Simulation summary

Ba2HfO6Pd in Fm-3m, No. 225
functional: PBEsol
bulk modulus: 171 GPa

CuF3 in R-3c
functional: vdW-DF2
remark: without LO-TO splitting
top optical phonon: 507 cm⁻¹